{"formula": "Ti₂WHfC₄", "sg": "No. 160", "xc": "r2SCAN", "wavenumber of the lowest-lying optical phonon at the Brillouin zone centre (negative if imaginary) [cm⁻¹]": 86.09}